Simulation summary

Calculations on a substitutional Ta dopant (TaSc) in fcc Sc (1 out of 27) with vdW-DF yield a density of states within about 0.4 eV of the Fermi level of 1.779 states/eV per atom.
With WC, we obtain for SnCu4N4 in P-43m a density of states within about 0.4 eV of the Fermi level of 0.710 states/eV per atom.
With revPBE, we obtain for NiMoP in P-62m a density of states within about 0.4 eV of the Fermi level of 0.656 states/eV per atom.
With PBE, we obtain for Pb3C2Sn in C2221 a density of states within about 0.4 eV of the Fermi level of 0.294 states/eV per atom.